Q: What does r²SCAN give for triclinic AlSeF7 (space group P1)?
A: The average volume per atom is 15 Å3/atom.

Task: estimate the r²SCAN+rVV10 result for triclinic Ca4ZrSi4O14·5H2O (space group P1).
Answer: net magnetic moment μ 0.0 μ_B/atom

Task: estimate the GW (G0W0 from HSE06) result for triclinic B2S3 (space group P1) (start: HSE06).
Answer: calculated VBM–CBM gap 5.6 eV
In experiments on B2S3 (phase not stated), the band gap is 3.7 eV.

Q: What does r²SCAN+U+rVV10 give for CrVF7 (space group C2221)?
A: The heat of formation is -3.0 eV/atom.